Simulation summary

## ordered Si0.5Sn0.5 [P3m1], magnesium dopant on a silicon site (MgSi) (site 1 of 6), 5.56% Mg-doped
PBEsol results
density of states within about 0.4 eV of the Fermi level: 0.240 states/eV per atom

## CoAl5 [P2/m], neutral aluminum on the cobalt site (AlCo), 24-atom supercell under +2% (001) biaxial strain ({111} of the parent cubic lattice)
PBEsol results
density of states within about 0.4 eV of the Fermi level: 0.412 states/eV per atom

## TaTi7Si8 [Pmmm], Mg substituting for Ti (site 5 of 5), 1 in 14
PBE results
density of states within about 0.4 eV of the Fermi level: 0.572 states/eV per atom

## Mg3Si2GeP6 [P31m]
PBE+D3(BJ) results
remark: doubtful: the average over energy may be far from the value at the Fermi level itself, and can even change the other way
density of states within about 0.4 eV of the Fermi level: 0.205 states/eV per atom

## Ti3WCN [Imm2]
r2SCAN+SOC results
density of states within about 0.4 eV of the Fermi level: 0.462 states/eV per atom

## WCuAl4 [Cmme], nickel dopant on a copper site (NiCu), sublattice concentration 1/6
PBEsol results
density of states within about 0.4 eV of the Fermi level: 0.428 states/eV per atom

## shandite-type Ni3Tl2S2, chlorine dopant on a sulfur site (ClS), 25% Cl-doped
PBE results
remark: doubtful: the average over energy may be far from the value at the Fermi level itself, and can even change the other way
density of states within about 0.4 eV of the Fermi level: 0.583 states/eV per atom

## Al2Cu [P-3m1]
r2SCAN results
remark: doubtful
density of states within about 0.4 eV of the Fermi level: 0.242 states/eV per atom

## NbSnS2 [P63/mmc], nitrogen dopant on a sulfur site (NS), sublattice concentration 1/16
r2SCAN results
remark: doubtful
density of states within about 0.4 eV of the Fermi level: 0.358 states/eV per atom

## AgCuIn4 [I422], neutral Ag vacancy, 24-atom cell
r2SCAN results
density of states within about 0.4 eV of the Fermi level: 0.384 states/eV per atom

## CsCl-type TiFe, cobalt dopant on an iron site (CoFe), 25% Co-doped
PBE results
density of states within about 0.4 eV of the Fermi level: 0.603 states/eV per atom
spin polarisation near the Fermi level: 26.47 %
net spin moment of the cell: 0.826 μB
largest spin moment on one atom: 0.756 μB

## GaAlNAs [Pm], sulfur dopant on an arsenic site (SAs) (next to 3 Al and 1 Ga), 12.5% S-doped
PBEsol results
density of states within about 0.4 eV of the Fermi level: 0.080 states/eV per atom

## ordered TiSi0.5Ge0.5 [Pm]
r2SCAN results
density of states within about 0.4 eV of the Fermi level: 0.518 states/eV per atom

## C15 ZrV2, tungsten dopant on a zirconium site (W_{Zr}), sublattice concentration 1/8
SCAN results
remark: doubtful
density of states within about 0.4 eV of the Fermi level: 1.566 states/eV per atom

## HfTiN2 [Pmmm], under +0.5% of biaxial strain in the (100) plane ({110} on the underlying cubic axes)
PBEsol results
density of states within about 0.4 eV of the Fermi level: 0.392 states/eV per atom

## diiridium phosphide [Fm-3m], neutral phosphorus self-interstitial (P_{i}), 24 atoms/cell
PBE results
density of states within about 0.4 eV of the Fermi level: 0.236 states/eV per atom